First-principles data

TASK on r2SCAN geometries gives heavily doped SiGe (F-43m) with 1.56% substitution of Ge by S ([S] = 3.7×10²⁰ cm⁻³) (ordered alloy, neutral dopants in a periodic supercell, undoped r2SCAN lattice parameters, -43m site symmetry, without SOC) (remark: not checked against measurements; another form is close in energy, and other methods may prefer it; its carriers are neither clearly free nor bound; the conduction band edge is ill-defined) a doping-induced shift of the lowest level of the split conduction band edge of -0.261 eV, a Bloch spectral weight of the lowest-lying level of the split CB edge of 38 %, a ΔEC on doping, 2nd-lowest sublevel of the split edge of 0.014 eV, a spectral weight of the second-lowest level formed by splitting of the conduction band edge Ec of 22 %, an energy change from undoped to doped crystal for the third-lowest sublevel of the conduction band minimum of 0.162 eV and a percentage spectral weight of the third-lowest split CBM level of 38 %.
rev-vdW-DF2 predicts that the transfer of one hydrogen atom from NH3* to the surface, leaving NH2*, on Ru(10-15) initially covered with 1.8 EtCp groups/nm² (simulation cell of 1.69 nm² in the surface plane) (remark: not checked against measurements) has a reaction energy E_rxn, non-interacting separate adsorbates of -0.84 eV.
r2SCAN on r2SCAN+rVV10 geometries predicts that reacted XeF2 (split into Xe (with no bond to the surface), F (on Ga) and F (on As)) on clean GaAs(110) surface (at a coverage of 0.74/nm²) (remark: other products may be lower) has an adsorption-induced vacuum level shift ΔE_vac (relative to the surface without adsorbate) of 0.20 eV.
PBEsol on rescaled r2SCAN geometries predicts that a freestanding 1.13 nm thick membrane with (110) surface orientation, made of cobalt disilicide [Fm-3m] (6 atomic layers thick, top surface covered by an ordered nitrogen overlayer at 5 atoms nm⁻², T = 300 K, current ∥ [001]) (remark: not checked against measurements) has a width-normalised Sharvin conductance GSh/W of 5.99 G₀/nm, a specific ballistic conductance Gb/A of 0.412 ×10¹⁵ S/m², a conductance per unit cross section relative to bulk in the ballistic limit of 0.511, a conductivity relative to bulk at the same constant relaxation time of 0.219 and a fraction of the adsorbate-free film's ballistic conductance along the same lattice direction of 1.07.
r2SCAN predicts that La-doped monoclinic HfO2 (P21/c) with La on 6.25% of cation sites and charge-compensating vacancies on 1.56% of O sites (in-plane lattice fixed to the polar phase's (001) plane at -2% biaxial strain, most stable orientation of this phase, one Hf30La2O63 special quasirandom structure) (remark: not checked against measurements) has an energy referenced to the polar Pca21 film of -22.2 meV per formula unit.
TASK gives In interstitial near the amorphous HfO2/amorphous In3GaZn2O8 interface (0.7 Å deep into amorphous In3GaZn2O8 (interface 1), Q = +3 bonded to 5 O, Q = +1 bonded to 1 Hf + 3 O + 1 Zn) (remark: one site in one model; the glass itself may hold the carrier; the same calculation in HSE06 missed its lab check) a Fermi level above the amorphous In3GaZn2O8 VBM at which charge states +3 and +1 have equal formation energy of 1.56 eV.
B3LYP-D4/C-PCM gives the first transition state in the aqueous cleavage of the Si-N bond of Si(OSiH3)3-NHSiH3 (a cluster model of silicon oxynitride) by H2F3⁻ (3 further explicit waters, etchant at 1 mol/L, associative path; at this point: Si-F forms and 2 H transfers) an internuclear distance of the scissile Si–N bond to the leaving group of 1.700 Å, a magnitude of the imaginary wavenumber of 113 cm-1, a forming Si–F bond distance of 2.339 Å and a ∠(forming bond, bond to LG) of 81 °.
r2SCAN-D4/SMD//B3LYP-D4 with no outer waters and a literature proton hydration energy gives the aqueous equilibrium [Ag(SO4)(H2O)3]⁻ ⇌ [Ag(SO4)(OH)]²⁻ + 2 H2O + H⁺ (ligand, in any protonation state: sulfate) (remark: the same calculation in ωB97M-V/SMD missed its lab check; the method's mean absolute error on like measurements is 4.0 log units; a structure keeps a stray imaginary mode) a −log Ka at 25 °C of 11.1.
transition-state theory with Eckart tunneling on PW6B95-D3(BJ)//ωB97X-D3(BJ) predicts that the gas-phase conversion of Ta(OH)F4 to Ta(OH)2F3 via protonolysis by H2O with release of HF (remark: the same calculation in ωB97M-V missed its lab check on rates) has a base-10 logarithm of the limiting high-pressure rate constant k∞ in cm³ molecule⁻¹ s⁻¹ at 100 °C of -15.7, a base-10 logarithm of the limiting high-pressure rate constant k∞ in cm³ molecule⁻¹ s⁻¹ at 200 °C of -15.2, a base-10 logarithm of the limiting high-pressure rate constant k∞ in cm³ molecule⁻¹ s⁻¹ at 300 °C of -14.8 and a base-10 logarithm of the limiting high-pressure rate constant k∞ in cm³ molecule⁻¹ s⁻¹ at 400 °C of -14.6.
r2SCAN+rVV10 on rev-vdW-DF2 geometries gives an ordered monolayer of the thiol C18H38S (R-SH → RS* + ½ H2, R = octadecyl) on bare WC(0001), ending in W (4.55 molecules per nm², 1 per cell) (remark: not checked against measurements) a reaction energy per molecule relative to the uncoated surface and gas-phase molecules (negative = favorable) of -4.12 eV and a φ (uncoated substrate) of 5.15 eV.
r2SCAN on r2SCAN+rVV10 geometries gives a free-standing HfO2 slab (parent phase: polar orthorhombic Pca21, orientation: (101), cation layers: 8) (c as the polar axis, (1 O²⁻ added at +P, 1 O²⁻ removed at −P) per 36 Å²) (remark: not checked against measurements; includes the effect of the field from its faces' net charge; the bare film is only metastable) an energy change relative to the bare film per pair of surface charges added (negative = favorable) of -0.508 eV.
r2SCAN with semicore states gives a Ga atom (bonded to 4 O at 1.81 to 1.88 Å) (the lower in coupling of 2 such) in amorphous indium gallium oxide with an atomic In:Ga ratio of 1:5 (melt-quench model no. 6, without defects) (remark: such values missed their lab check; a learned potential made the glass; the sign means little, as η is near 1) a quadrupole interaction constant C_Q of the ⁷¹Ga nucleus of -12.9 MHz.
r2SCAN ΔSCF on r2SCAN+rVV10 geometries predicts that an N atom (in C5H16NSi2; bonded to H and 2 Si, and to Co of the surface) of reacted SiMe3(NHSiMe3) (split into C5H16NSi2 (on Co) and CH3 (on Co)) on clean (0001) surface of cobalt (at a coverage of 0.68/nm²) (remark: its lab check passed, but had no case like this; other products may be lower) has a N 1s core-level binding energy (CLBE, Fermi-level reference, aligned to one measured peak) of 397.76 eV.
ωB97M-V//ωB97X-D3(BJ) predicts that the metathesis reaction WOF4 + Al(C2H5)3 → WO(C2H5)F3 + Al(C2H5)2F in the gas phase (remark: not checked against measurements) has a H(TS) − ΣH(isolated starting reactants) at 298 K for step 2 of 2 on the singlet path of -59.8 kJ mol⁻¹.
HSE06 gives an N dangling bond (backed by three Ga) near the interface of SiO2 on the polar faces of GaN (0.8 Å into the GaN from interface 2, the N face, (000-1), of GaN against SiO2, total charge 0, reaction: N-H + H′2 → N-H′ + HH′) (remark: one path at one site in one model; not checked against measurements) an energy of the reaction's starting structure, taking the isolated uncharged passivated site plus H2 in vacuum as zero of 0.01 eV, an ETS − [E(neutral passivated site) + E(H2, gas)] of 2.26 eV and an energy of the final state with respect to the neutral passivated site alone and a free H2 molecule of 0.01 eV.
binary-encounter-Bethe (BEB) theory on G0W0 levels//ωB97X-D3(BJ) gives gaseous Si(OMe)2 (name: dimethoxosilicon) (remark: this method missed its lab check) a maximum total electron-impact ionization cross section of 12.7 Å².
r2SCAN-D4/SMD//B3LYP-D4 gives the aqueous cleavage of the Si-Si bond of Si(SiH3)(OH)2-SiH3 (a cluster model of silicon) by OH⁻ (4 further explicit waters, etchant at 1 mol/L, associative path) (remark: this method missed its lab check; the change with temperature is unreliable) a base-10 logarithm of the per-bond Eyring rate in s⁻¹ at 80 °C and an etchant concentration of 1 mol L⁻¹ of 3.9.
r2SCAN+rVV10//rev-vdW-DF2 gives the transfer of one hydrogen atom from CH3OH* to the surface, leaving CH2OH*, on Mo(110) initially covered with 2.3 EtCp groups/nm² (simulation cell of 1.75 nm² in the surface plane) (remark: the same calculation in rev-vdW-DF2 missed its lab check on clean surfaces' barriers; it binds differently on the clean surface; the clean surface's cell may differ in width) a transition-state destabilisation relative to the clean surface, both energies referenced to the gas (positive = less stable) of 0.49 eV.
r2SCAN+rVV10 predicts that an individual Co adatom on the TiN(111) slab whose next-layer N sites are saturated with adsorbed NH (remark: the adatom is metastable, as it's lower once it enters or rearranges the surface; it has partly or wholly broken a bond of the surface; an idealized termination) has a nearest-neighbor H distance at the lowest-energy site of 1.59 Å, a vertical distance above the outermost atom of the clean surface, at the minimum-energy site of -0.04 Å, a Bader charge at the most stable site of 0.84 e and an adatom local spin magnetic moment, magnitude, by Hirshfeld analysis at the energetically most favourable site of 2.10 Bohr magnetons.
r2SCAN+rVV10 gives a bilayer of GaSe-type Ga2SSe (S-Ga-Ga-Se from the bottom) on ZrS2 in AbC CaaC stacking (stacking listed bottom to top, anions in uppercase, layers strained to a common in-plane lattice constant) (remark: not checked against measurements) an energy relative to AbC AbbA stacking of 73.15 meV per unit cell, an interlayer distance between facing atomic planes of 3.687 Å and a change in electrostatic potential from the bottom vacuum to the top vacuum of 335.3 mV.
HSE06 predicts that a lithium–silicon defect pair (Li_Ga–Si_Ga) in monoclinic gallia (charge +1, spin 1, on the Ga site with 4 O at a mean 1.84 Å and the Ga site with 4 O at a mean 1.84 Å, about C1 symmetry) has a sum of Ga atomic spin populations of -0.04 electrons, a sum of Li atomic spin populations of 0.00 electrons, a sum of O atomic spin populations of 2.04 electrons and a sum of Si atomic spin populations of 0.00 electrons.
LAK on r2SCAN geometries predicts that a Ga atom (bonded to 4 O; to 5 O without the defect; 3.38 Å from the defect) at an O vacancy (charge +2; the missing O was bonded to 1 Ga and 2 Zn; nearest metals Zn at 2.3 Å, Zn at 2.4 Å, Zn at 2.9 Å, Ga at 3.0 Å and Ga at 3.1 Å) in a-InGaZnO (In:Ga:Zn = 1:3:6) (remark: such values missed their lab check; a learned potential made the glass; includes a lasting rearrangement of the glass; the sign means little, as η is near 1) has a quadrupole interaction constant C_Q of the ⁷¹Ga nucleus of -21.9 MHz.
r2SCAN predicts that a hafnium–vacancy defect pair (Hf_In–V_O) in bixbyite indium sesquioxide (at the In site with 6 O neighbors (average distance 2.19 Å), spin moment 1 μB in the +2 charge state and 0 μB in the +1 charge state) (remark: the pair isn't bound at some charges; such energies were too low in their lab check) has a vertical optical ionization energy, electron to the conduction band, initial charge state +1 of 0.66 eV.
HSE06 on r2SCAN geometries gives an O atom (bonded to 3 In and 1 Zn; 3.35 Å from the defect) at an O vacancy (charge +2; the missing O was bonded to 1 Ga and 3 Zn; nearest metals Zn at 2.4 Å, Zn at 2.5 Å, Zn at 2.6 Å, Ga at 2.7 Å and In at 3.1 Å) in a-InGaZnO (In:Ga:Zn = 3:2:1) (remark: such values missed their lab check; a learned potential made the glass) a ¹⁷O quadrupolar coupling constant C_Q of 2.16 MHz.
PBEsol on HSE06 geometries predicts that Ti on Hf's site next to a vacancy of O in HfSiO4 [I41/amd] (charge -2, spin 1, about Cs symmetry, nucleus: Hf with 7 O at 2.07 to 2.27 Å, 3.28 Å from the atom with the most spin) (remark: hardly checked against measurements for such a metal; the isotropic part lacks core polarization) has an A_iso(¹⁷⁷Hf) of 11.9 MHz and a ¹⁷⁷Hf dipolar HFC A_dip (A∥ = A_iso + 2A_dip) of 2.05 MHz.
rev-vdW-DF2 with HSE06 band edges predicts that Pd on Ge's site in rutile GeO2 [P42/mnm] (with the pure elements as reservoirs) (remark: not checked against measurements) has an E_form (EF at midgap) of 4.19 eV and a most stable charge state with the Fermi level at midgap of 0.00 e.
HSE06 gives a substitutional yttrium impurity at the zirconium site in hafnium zirconate [Pc] (total magnetic moment 2 μB for q = +1 and 1 μB for q = 0) (remark: the same atoms are lower as another defect) a total mass-weighted distortion ΔQ (+1/0) of 2.82 amu^½ Å and a largest shift in atomic position between the relaxed +1 and 0 charge states of 0.18 Å.
harmonic transition-state theory on optB88-vdW//rev-vdW-DF2 gives the reaction CH3CH2I* → CH3CHI* + H* on Ir(111) precovered with 4.8 I per nm² (1.03 nm² cell) (remark: the same calculation in rev-vdW-DF2 missed its lab check on clean surfaces' barriers; an adsorbed state may be short-lived) a log10 of the site-normalized backward rate constant in s⁻¹ at unit coverages, 300 °C of 5.2.
RPBE ΔSCF on r2SCAN+rVV10 geometries predicts that a C atom (bonded to O and Co) of intact adsorbed CoCp(CO)2 on bare NiSi(010), in the setting Pnma, whose b is the shortest axis (coverage 0.89 per nm²) (remark: not checked against measurements; the thin slab distorts; the surface is metastable, as it has a lower form; partly dissociated, with a bond stretched by over 18%) has a C 1s binding energy plus the adsorbate-free surface's work function, minus the 1s binding energy of C bonded to O and Co in gas-phase CoCp(CO)2 of -2.30 eV.
DD-r2SCAN predicts that substitutional technetium in c-elemental silicon (total magnetic moment 2 μB for q = +1 and 1 μB for q = 0) (remark: such values missed their lab check) has a vertical transition energy for radiative electron capture, initial charge state +1 of 1.02 eV and a vertical optical ionization energy, hole to the valence band, initial charge state +1 of 0.13 eV.
ωB97X-D3(BJ) gives the homogeneous gas reaction SiH3N(CH3)2 + Br → SiH2N(CH3)2 + HBr (abstraction by Br) a reaction entropy change ΔS at 298 K and a pressure of 1 bar of 23.9 J/(mol K) and a zero-point energy correction to the reaction enthalpy of -8.9 kJ mol⁻¹.
HSE06 on r2SCAN+rVV10 geometries predicts that substitutionally doped 2H-MoTe2 (P63/mmc, Se on Te, site fraction 6.25%, N_Se = 1.6×10²¹ cm⁻³) (bulk layered material, ordered neutral dopants, lattice constants fixed at pristine r2SCAN+rVV10 values, SOC neglected) (remark: not checked against measurements) has an energy of the conduction valley at K relative to the band edge in the undoped host of 0.175 eV, a change upon doping in the energy offset of the K conduction valley from the CBM of -0.055 eV, an energy depth of the K valence valley under the valence band edge, undoped host of 0.054 eV and a shift on doping of the K hole-valley depth below the valence band maximum of 0.039 eV.